compound; space group; method; states at the Fermi level [per eV per atom]
GaGeSr2; Amm2, orthorhombic; DFT (r2SCAN); 0.34
NaCl-type holmium monotelluride; -; r²SCAN+rVV10; 0.53
ScMgZnSn; Pmmm; DFT (r2SCAN); 0.31
BiO6PoSr2; P2_1/c, monoclinic; DFT (r2SCAN); 0.15
Ag4Ga2La; Cmmm, orthorhombic; DFT (r2SCAN); 0.45
MgN2Ta; I4_1/amd, tetragonal; DFT (r2SCAN); 0.20
Ag3F; P21/m; DFT (r2SCAN); 0.17
Br12Cr3Cs4Na; Im-3m, cubic; r²SCAN+U+rVV10; 0.076